First-principles data

Calculations on the reaction Mo((CH3)3CN)2Cl2* → Mo((CH3)3CN)2Cl* + Cl* on Mo(110) precovered with 3.4 C2H5 per nm² (surface cell area 1.75 nm²) with rev-vdW-DF2 (remark: this method missed its lab check on clean surfaces' barriers; the saddle has no imaginary mode on a rigid slab; the clean surface's value is doubtful) yield a transition-state energy relative to that on the clean surface, both referenced to the gas phase of 1.52 eV. Calculations on the surface step Si3H8* + I* → SiH3SiH2SiH2* + HI* on the Si-terminated NbSi2(10-12) surface carrying 5.2 preadsorbed I per nm² (surface cell area 1.53 nm²) with rev-vdW-DF2 (remark: this method missed its lab check on clean surfaces' barriers; the barrier may be too high, as the path starts above the reactants' lowest state; the surface itself rearranges; it binds differently on the clean surface; the clean surface's value is doubtful) yield a transition-state energy relative to that on the clean surface, both referenced to the gas phase of 1.66 eV. Calculations on the reaction Si3H8* + Cl* → SiH3SiH2SiH2* + HCl* on Si-terminated TaSi2(10-12) precovered with 7.9 Cl per nm² (1.53 nm² cell) with rev-vdW-DF2 (remark: this method missed its lab check on clean surfaces' barriers; the layer has a lower arrangement that the search missed; the barrier may be too high, as the path starts above the reactants' lowest state; the surface itself rearranges; the layer rearranges into a higher form than its reference, and a lower one may exist; may include a further rebuilding of the surface; the clean surface was searched harder than the layer; it binds differently on the clean surface; the clean surface's value is doubtful) yield a transition-state energy relative to that on the clean surface, both referenced to the gas phase of 3.27 eV. With optB88-vdW//rev-vdW-DF2, we obtain for the reaction SiHCl3* → SiCl3* + H* on Ni/Si-terminated NiSi(111) precovered with 1.9 (EtCp) per nm² (1.54 nm² cell) (remark: the same calculation in rev-vdW-DF2 missed its lab check on clean surfaces' barriers; the saddle is mainly another motion than the bond's breaking; the clean surface's cell may differ in width) a transition-state energy relative to that on the clean surface, both referenced to the gas phase of -0.20 eV. With rev-vdW-DF2, we obtain for IrH(CO)4* dissociation to Ir(CO)4* + H* on CO/Ir(111) with 5.8 CO species/nm² (surface cell area 1.03 nm²) (remark: this method missed its lab check on clean surfaces' barriers; the layer rearranges into a higher form than its reference, and a lower one may exist; only an estimate, as no saddle converged; the clean surface's value is doubtful) a transition-state energy relative to that on the clean surface, both referenced to the gas phase of 1.03 eV. Calculations on the reaction Rh(EtCp)(cod)* + O* → Rh(cyclo[C(CHCH3)CHCHCHCH])(cod)* + OH* on Rh(111) precovered with 7.6 O per nm² (1.57 nm² cell, cod: 1,5-cyclooctadiene) with r2SCAN+rVV10//rev-vdW-DF2 (remark: the same calculation in rev-vdW-DF2 missed its lab check on clean surfaces' barriers; the layer has a lower arrangement that the search missed; the search may have missed a lower arrangement of the layer; the slab's lower magnetic state isn't used; it binds differently on the clean surface; the clean surface's cell may differ in width) yield a transition-state energy relative to that on the clean surface, both referenced to the gas phase of 0.97 eV. With r2SCAN+rVV10//rev-vdW-DF2, we obtain for the reaction MoH2Cp2* + H* → MoHCp2* + H2* on Si-terminated tetragonal MoSi2(112) precovered with 7.3 H per nm² (surface cell area 1.65 nm²) (remark: the same calculation in rev-vdW-DF2 missed its lab check on clean surfaces' barriers; the clean surface's value is doubtful; the clean surface's cell may differ in width) a transition-state energy relative to that on the clean surface, both referenced to the gas phase of 0.27 eV. Calculations on the reaction Ru(CO)4* → Ru(CO)3* + CO* on Ru/Si-terminated CsCl-type RuSi(110) precovered with 4.1 CO per nm² (surface cell area 0.97 nm²) with RPBE//rev-vdW-DF2 (remark: the barrier may be too high, as the path starts above the reactants' lowest state; the saddle has no imaginary mode on a rigid slab; the clean surface's value is doubtful) yield a transition-state energy relative to that on the clean surface, both referenced to the gas phase of 0.67 eV. With optB88-vdW//rev-vdW-DF2, we obtain for NH3(ads) → NH2(ads) + H(ads) on Ru(10-15) at a PhEt precoverage of 1.8 nm⁻² (1.69 nm² cell, PhEt: ethylbenzene) (remark: the same calculation in rev-vdW-DF2 missed its lab check on clean surfaces' barriers; the clean surface's cell may differ in width) a transition-state energy relative to that on the clean surface, both referenced to the gas phase of 0.56 eV. With r2SCAN+rVV10//rev-vdW-DF2, we obtain for the reaction Al(CH3)3* → Al(CH3)2* + CH3* on Al/Sc-terminated Al3Sc(111) precovered with 2.5 Me-amd per nm² (2.03 nm² cell, Me-amd: N,N'-dimethylacetamidinate) (remark: the same calculation in rev-vdW-DF2 missed its lab check on clean surfaces' barriers; the barrier may be too high, as the path starts above the reactants' lowest state; the surface itself rearranges; the layer rearranges into a higher form than its reference, and a lower one may exist; the clean surface's cell may differ in width) a transition-state energy relative to that on the clean surface, both referenced to the gas phase of 0.70 eV. With RPBE//rev-vdW-DF2, we obtain for PtF6* → PtF5* + F* on Si-terminated PtSi(011) (b < a < c) with 2.5 H nm⁻² preadsorbed (surface cell area 1.58 nm²) (remark: the clean surface's value is doubtful; further bonds break past the saddle) a transition-state energy relative to that on the clean surface, both referenced to the gas phase of -0.03 eV. Calculations on the reaction TiI4* → TiI3* + I* on Al-terminated γ-TiAl(110) precovered with 3.7 CH3CH(CH2)CH3 per nm² (surface cell area 1.37 nm²) with r2SCAN+rVV10//rev-vdW-DF2 (remark: the same calculation in rev-vdW-DF2 missed its lab check on clean surfaces' barriers; the surface itself rearranges; the energy of spin polarization is rev-vdW-DF2's; the layer rearranges into a higher form than its reference, and a lower one may exist; may include a further rebuilding of the surface; the slab's lower magnetic state isn't used; it binds differently on the clean surface; DFT didn't follow the whole path; the clean surface's value is doubtful) yield a transition-state energy relative to that on the clean surface, both referenced to the gas phase of 1.25 eV. Calculations on the reaction RuCp2* → Ru(Cp)* + (Cp)* on Al-terminated RuAl(100) precovered with 14.9 Al per nm² (surface cell area 1.61 nm²) with r2SCAN+rVV10//rev-vdW-DF2 (remark: the same calculation in rev-vdW-DF2 missed its lab check on clean surfaces' barriers; the layer is metastable; DFT didn't follow the whole path; it binds differently on the clean surface; the clean surface's value is doubtful) yield a transition-state energy relative to that on the clean surface, both referenced to the gas phase of -2.04 eV. With RPBE//rev-vdW-DF2, we obtain for SiH3N(CH3)2* → SiH2N(CH3)2* + H* on Si-terminated IrSi(011) (b < a < c) with 19.1 Ir nm⁻² preadsorbed (surface cell area 1.57 nm²) (remark: the saddle is mainly another motion than the bond's breaking; the clean surface's value is doubtful) a transition-state energy relative to that on the clean surface, both referenced to the gas phase of -0.19 eV. With RPBE//rev-vdW-DF2, we obtain for the reaction CH2CO* → CH2* + CO* on Si-terminated MnP-type RhSi(011) (axes b < a < c) precovered with 15.2 Si per nm² (1.58 nm² cell) (remark: the clean surface was searched harder than the layer) a transition-state energy relative to that on the clean surface, both referenced to the gas phase of 0.58 eV. Calculations on the reaction Co(tmeda)Cl2* → Co(tmeda)Cl* + Cl* on Co/Si-terminated CoSi(100) precovered with 14.1 Si per nm² (1.56 nm² cell, tmeda: tetramethylethylenediamine) with rev-vdW-DF2 (remark: this method missed its lab check on clean surfaces' barriers; the surface itself rearranges; the clean surface was searched harder than the layer; it binds differently on the clean surface) yield a transition-state energy relative to that on the clean surface, both referenced to the gas phase of 1.42 eV.